Computed values

Zr5NiBi3 (P63/mcm) | DFT-r2SCAN | magnetic moment per atom: 0.00 μB per atom
MnNiGe (F-43m) | DFT-r2SCAN | magnetic moment per atom: 1.13 μB per atom
NaMgBO$_3$ (C2/c) | r2SCAN+rVV10 | magnetic moment per atom: 0.00 μB per atom
In2BN (Pma2) | r2SCAN+rVV10 | magnetic moment per atom: 0.00 μB per atom
CaSc$_2$O$_4$ (Pnma) | DFT-HSE06 | magnetic moment per atom: 0.00 μB per atom
In$_2$SbO$_5$ (Cmcm) | DFT-r2SCAN | magnetic moment per atom: 0.00 μB per atom
MnCu$_2$P$_2$ (P$\bar{4}$m2) | DFT-r2SCAN (remark: the magnetic order is undecided) | magnetic moment per atom: 0.00 μB per atom
ordered BiI$_{0.5}$Br$_{0.5}$ (C2/m) | r2SCAN+rVV10 | magnetic moment per atom: 0.00 μB per atom
InTeCl (C2/m) | optB86b-vdW | magnetic moment per atom: 0.00 μB per atom
PdZrS2 (P3m1) | r2SCAN+rVV10 | magnetic moment per atom: 0.00 μB per atom
Li$_2$CdSb (Fm$\bar{3}$m) | DFT-r2SCAN | magnetic moment per atom: 0.00 μB per atom
Y$_2$PdAu (Fm$\bar{3}$m) | DFT-PBE | magnetic moment per atom: 0.00 μB per atom